Compound	Symmetry	Functional	Theoretical E_g (direct) [eV]
CrCsCl3	Cc	r²SCAN+U+rVV10	0.95
SnCdSeBr2	Cmcm	HSE06	2.93
NbBaKO4	P-1	HSE06	5.94
Zr3YTlS8	R-3m	HSE06	1.54